an isolated pair of neutral Ne and Kr atoms, lowest electronic state found, relative to the separate atoms
functional: scalar-relativistic LDA
remark: the same calculation in r2SCAN missed its lab check on noble gases' repulsion below 80 eV
interaction energy (1 Å apart): 62.89 eV
interaction energy (1.1 Å apart): 42.79 eV
interaction energy (1.2 Å apart): 30.32 eV
interaction energy (1.3 Å apart): 21.99 eV
interaction energy (1.4 Å apart): 15.99 eV
interaction energy (1.5 Å apart): 11.50 eV

an isolated pair of neutral Te and Pt atoms, lowest electronic state found, relative to the separate atoms
functional: scalar-relativistic r²SCAN
remark: not checked against measurements
interaction energy (0.9 Å apart): 515.0 eV
interaction energy (1 Å apart): 325.7 eV
interaction energy (1.1 Å apart): 208.7 eV

single gas-phase pair of neutral La and Ir atoms, lowest electronic state found, relative to the separate atoms
functional: scalar-relativistic LDA
remark: not checked against measurements
interaction energy (0.9 Å apart): 513.6 eV
interaction energy (1 Å apart): 312.1 eV

single gas-phase pair of neutral K and Sr atoms, lowest electronic state found, relative to the separate atoms
functional: scalar-relativistic ωB97M-V
remark: not checked against measurements
interaction energy (2 Å apart): 6.713 eV
interaction energy (2.2 Å apart): 4.201 eV
interaction energy (2.4 Å apart): 2.849 eV
interaction energy (2.6 Å apart): 2.065 eV
interaction energy (2.8 Å apart): 1.453 eV
interaction energy (3 Å apart): 0.945 eV

isolated system of two neutral krypton atoms, lowest electronic state found, relative to the separate atoms
functional: scalar-relativistic Hartree-Fock
remark: the same calculation in r2SCAN missed its lab check on noble gases' repulsion below 80 eV
interaction energy (3.5 Å apart): 0.093 eV
interaction energy (3.75 Å apart): 0.041 eV

single gas-phase pair of neutral As and Sb atoms, lowest electronic state found, relative to the separate atoms
functional: scalar-relativistic LDA
remark: not checked against measurements
interaction energy (1.3 Å apart): 47.78 eV
interaction energy (1.4 Å apart): 30.00 eV
interaction energy (1.5 Å apart): 17.96 eV
interaction energy (1.6 Å apart): 9.762 eV
interaction energy (1.8 Å apart): 0.492 eV
interaction energy (2 Å apart): -3.385 eV

single gas-phase pair of neutral Mg and P atoms, lowest electronic state found, relative to the separate atoms
functional: scalar-relativistic ωB97M-V
remark: not checked against measurements
interaction energy (1.5 Å apart): 8.819 eV
interaction energy (1.6 Å apart): 5.850 eV
interaction energy (1.8 Å apart): 2.055 eV
interaction energy (2 Å apart): 0.338 eV
interaction energy (2.2 Å apart): -0.251 eV

single gas-phase pair of neutral Te and Cs atoms, lowest electronic state found, relative to the separate atoms
functional: scalar-relativistic LDA
remark: not checked against measurements
interaction energy (2.4 Å apart): -0.295 eV
interaction energy (2.6 Å apart): -1.682 eV
interaction energy (2.8 Å apart): -2.331 eV

single gas-phase pair of neutral Ga and Hg atoms, lowest electronic state found, relative to the separate atoms
functional: scalar-relativistic PBE0
remark: not checked against measurements
interaction energy (0.8 Å apart): 524.8 eV
interaction energy (0.9 Å apart): 326.2 eV
interaction energy (1 Å apart): 207.3 eV
interaction energy (1.1 Å apart): 131.4 eV
interaction energy (1.2 Å apart): 83.86 eV
interaction energy (1.3 Å apart): 53.80 eV

single gas-phase pair of neutral Zn and Hf atoms, lowest electronic state found, relative to the separate atoms
functional: scalar-relativistic LDA
remark: not checked against measurements; lacks spin-orbit coupling, which matters here
interaction energy (1 Å apart): 153.8 eV
interaction energy (1.1 Å apart): 96.37 eV
interaction energy (1.2 Å apart): 61.06 eV
interaction energy (1.3 Å apart): 39.12 eV
interaction energy (1.4 Å apart): 25.41 eV
interaction energy (1.5 Å apart): 16.70 eV

single gas-phase pair of neutral S and Kr atoms, lowest electronic state found, relative to the separate atoms
functional: scalar-relativistic Hartree-Fock
remark: not checked against measurements
interaction energy (3 Å apart): 0.294 eV
interaction energy (3.25 Å apart): 0.137 eV

single gas-phase pair of neutral H and Sc atoms, lowest electronic state found, relative to the separate atoms
functional: scalar-relativistic r²SCAN
remark: not checked against measurements
interaction energy (0.05 Å apart): 4308.9 eV
interaction energy (0.07 Å apart): 2754.1 eV
interaction energy (0.1 Å apart): 1646.1 eV
interaction energy (0.125 Å apart): 1167.1 eV
interaction energy (0.15 Å apart): 872.2 eV
interaction energy (0.2 Å apart): 540.8 eV

single gas-phase pair of neutral Ca and Hg atoms, lowest electronic state found, relative to the separate atoms
functional: scalar-relativistic Hartree-Fock
remark: not checked against measurements
interaction energy (1.3 Å apart): 54.84 eV
interaction energy (1.4 Å apart): 38.75 eV
interaction energy (1.5 Å apart): 27.93 eV
interaction energy (1.6 Å apart): 20.35 eV
interaction energy (1.8 Å apart): 11.11 eV
interaction energy (2 Å apart): 6.281 eV

an isolated pair of neutral Nb and Ir atoms, lowest electronic state found, relative to the separate atoms
functional: scalar-relativistic r²SCAN
remark: not checked against measurements
interaction energy (0.35 Å apart): 10577.0 eV
interaction energy (0.4 Å apart): 7263.2 eV
interaction energy (0.45 Å apart): 5074.2 eV
interaction energy (0.5 Å apart): 3585.8 eV
interaction energy (0.6 Å apart): 1922.7 eV
interaction energy (0.7 Å apart): 1106.7 eV

single gas-phase pair of neutral O and Ar atoms, lowest electronic state found, relative to the separate atoms
functional: scalar-relativistic Hartree-Fock
remark: not checked against measurements
interaction energy (0.8 Å apart): 76.05 eV
interaction energy (0.9 Å apart): 43.65 eV
interaction energy (1 Å apart): 25.66 eV
interaction energy (1.1 Å apart): 15.72 eV
interaction energy (1.2 Å apart): 10.27 eV
interaction energy (1.3 Å apart): 7.325 eV

single gas-phase pair of neutral Xe and Hg atoms, lowest electronic state found, relative to the separate atoms
functional: scalar-relativistic CCSD(T)
remark: not checked against measurements
interaction energy (0.45 Å apart): 6409.8 eV
interaction energy (0.5 Å apart): 4660.4 eV
interaction energy (0.6 Å apart): 2625.2 eV
interaction energy (0.7 Å apart): 1530.4 eV
interaction energy (0.8 Å apart): 934.8 eV
interaction energy (1 Å apart): 376.7 eV

an isolated pair of neutral B and Hf atoms, lowest electronic state found, relative to the separate atoms
functional: scalar-relativistic ωB97M-V
remark: not checked against measurements; lacks spin-orbit coupling, which matters here
interaction energy (1.3 Å apart): 8.123 eV
interaction energy (1.4 Å apart): 4.403 eV
interaction energy (1.5 Å apart): 2.017 eV
interaction energy (1.6 Å apart): 0.376 eV
interaction energy (1.8 Å apart): -1.485 eV

an isolated pair of neutral Al and Co atoms, lowest electronic state found, relative to the separate atoms
functional: scalar-relativistic ωB97M-V
remark: not checked against measurements
interaction energy (0.45 Å apart): 951.4 eV
interaction energy (0.5 Å apart): 700.9 eV
interaction energy (0.6 Å apart): 404.7 eV
interaction energy (0.7 Å apart): 246.5 eV
interaction energy (0.8 Å apart): 148.7 eV
interaction energy (0.9 Å apart): 88.82 eV

single gas-phase pair of neutral Cu and Ge atoms, lowest electronic state found, relative to the separate atoms
functional: scalar-relativistic MP2
remark: not checked against measurements
interaction energy (0.9 Å apart): 167.3 eV
interaction energy (1 Å apart): 97.05 eV
interaction energy (1.1 Å apart): 57.70 eV
interaction energy (1.2 Å apart): 34.75 eV
interaction energy (1.3 Å apart): 20.89 eV
interaction energy (1.4 Å apart): 12.29 eV

single gas-phase pair of neutral F and Na atoms, lowest electronic state found, relative to the separate atoms
functional: scalar-relativistic LDA
remark: not checked against measurements
interaction energy (0.35 Å apart): 715.3 eV
interaction energy (0.4 Å apart): 499.8 eV
interaction energy (0.45 Å apart): 355.7 eV
interaction energy (0.5 Å apart): 257.7 eV
interaction energy (0.6 Å apart): 142.9 eV
interaction energy (0.7 Å apart): 85.80 eV

single gas-phase pair of neutral Ti and Ga atoms, lowest electronic state found, relative to the separate atoms
functional: scalar-relativistic PBE0
remark: not checked against measurements
interaction energy (0.25 Å apart): 7469.0 eV
interaction energy (0.3 Å apart): 4831.0 eV
interaction energy (0.35 Å apart): 3304.6 eV
interaction energy (0.4 Å apart): 2361.9 eV
interaction energy (0.45 Å apart): 1672.2 eV
interaction energy (0.5 Å apart): 1181.2 eV

single gas-phase pair of neutral Al and Mo atoms, lowest electronic state found, relative to the separate atoms
functional: scalar-relativistic ωB97M-V
remark: not checked against measurements
interaction energy (1.8 Å apart): 2.490 eV
interaction energy (2 Å apart): 0.633 eV
interaction energy (2.2 Å apart): -0.429 eV
interaction energy (2.4 Å apart): -1.035 eV

single gas-phase pair of neutral Si and Ge atoms, lowest electronic state found, relative to the separate atoms
functional: scalar-relativistic LDA
remark: not checked against measurements
interaction energy (1.1 Å apart): 41.78 eV
interaction energy (1.2 Å apart): 26.72 eV
interaction energy (1.3 Å apart): 16.49 eV
interaction energy (1.4 Å apart): 9.438 eV
interaction energy (1.5 Å apart): 4.608 eV
interaction energy (1.6 Å apart): 1.370 eV

single gas-phase pair of neutral C and Xe atoms, lowest electronic state found, relative to the separate atoms
functional: scalar-relativistic MP2
remark: not checked against measurements
interaction energy (1.6 Å apart): 4.882 eV
interaction energy (1.8 Å apart): 1.907 eV
interaction energy (2 Å apart): 0.706 eV
interaction energy (2.2 Å apart): 0.230 eV
interaction energy (2.4 Å apart): 0.040 eV

an isolated pair of neutral Ar and V atoms, lowest electronic state found, relative to the separate atoms
functional: scalar-relativistic PBE0
remark: not checked against measurements
interaction energy (1.1 Å apart): 53.79 eV
interaction energy (1.2 Å apart): 36.81 eV
interaction energy (1.3 Å apart): 25.37 eV
interaction energy (1.4 Å apart): 17.41 eV
interaction energy (1.5 Å apart): 11.87 eV
interaction energy (1.6 Å apart): 7.986 eV

an isolated pair of neutral Sc and W atoms, lowest electronic state found, relative to the separate atoms
functional: scalar-relativistic r²SCAN
remark: not checked against measurements
interaction energy (0.3 Å apart): 8779.8 eV
interaction energy (0.35 Å apart): 5858.0 eV
interaction energy (0.4 Å apart): 4010.1 eV
interaction energy (0.45 Å apart): 2800.2 eV
interaction energy (0.5 Å apart): 2004.9 eV
interaction energy (0.6 Å apart): 1098.6 eV

single gas-phase pair of neutral Ne and Bi atoms, lowest electronic state found, relative to the separate atoms
functional: scalar-relativistic MP2
remark: not checked against measurements
interaction energy (0.8 Å apart): 270.3 eV

an isolated pair of neutral He and Ti atoms, lowest electronic state found, relative to the separate atoms
functional: scalar-relativistic PBE0
remark: not checked against measurements
interaction energy (0.6 Å apart): 76.30 eV
interaction energy (0.7 Å apart): 48.21 eV
interaction energy (0.8 Å apart): 31.55 eV
interaction energy (0.9 Å apart): 20.76 eV
interaction energy (1 Å apart): 13.55 eV
interaction energy (1.1 Å apart): 8.764 eV

single gas-phase pair of neutral C and Cs atoms, lowest electronic state found, relative to the separate atoms
functional: scalar-relativistic LDA
remark: not checked against measurements
interaction energy (1 Å apart): 66.78 eV
interaction energy (1.1 Å apart): 42.23 eV
interaction energy (1.2 Å apart): 26.23 eV
interaction energy (1.3 Å apart): 16.00 eV
interaction energy (1.4 Å apart): 9.508 eV
interaction energy (1.5 Å apart): 5.377 eV

an isolated pair of neutral Sc and Re atoms, lowest electronic state found, relative to the separate atoms
functional: scalar-relativistic CCSD(T)
remark: not checked against measurements; lacks spin-orbit coupling, which matters here
interaction energy (1.6 Å apart): 4.263 eV
interaction energy (2 Å apart): -0.785 eV

single gas-phase pair of neutral P and La atoms, lowest electronic state found, relative to the separate atoms
functional: scalar-relativistic ωB97M-V
remark: not checked against measurements
interaction energy (0.6 Å apart): 866.0 eV
interaction energy (0.7 Å apart): 519.4 eV
interaction energy (0.8 Å apart): 331.2 eV
interaction energy (0.9 Å apart): 224.8 eV
interaction energy (1 Å apart): 154.9 eV
interaction energy (1.1 Å apart): 105.5 eV

single gas-phase pair of neutral Ge and Rh atoms, lowest electronic state found, relative to the separate atoms
functional: scalar-relativistic r²SCAN
remark: not checked against measurements
interaction energy (0.3 Å apart): 8996.6 eV
interaction energy (0.35 Å apart): 6010.2 eV
interaction energy (0.4 Å apart): 4182.9 eV
interaction energy (0.45 Å apart): 3025.0 eV
interaction energy (0.5 Å apart): 2170.7 eV
interaction energy (0.6 Å apart): 1142.5 eV